{"formula": "Ag2 F8 Sr1", "sg": "I422", "xc": "r2SCAN", "remark": "without LO-TO splitting", "highest-frequency Γ mode without LO–TO splitting [cm-1]": 583}
{"formula": "KH3F4", "sg": "R-3c", "xc": "r2SCAN", "remark": "without LO-TO splitting", "highest-frequency Γ mode without LO–TO splitting [cm-1]": 3188}